Simulation summary

Task: estimate the GGA-PBE result for SnSi9 (space group R3m) (+0.75% shear strain between [11-20] and [0001]).
Answer: total energy per atom referenced to zero strain 0.176 meV atom⁻¹ and shear stress σs 0.329 GPa